Calculations on Sn4SSe2Te [Pm] with DFT (LDA) yield a calculated band gap of 0.5 eV.
Calculations on MoSeTe [R3m] ((0001) plane strained biaxially by -2.4%) with GW (G0W0@PBEsol) yield a calculated band gap of 1.0 eV.